First-principles data

PBEsol+D3(BJ) run on Zn8Mg2Se2TeS7 (Pm, No. 6) finished: electron effective mass = 0.16 m0
LDA run on AlGa3InP5 (Cm, No. 8) finished: electron effective mass = 0.11 m0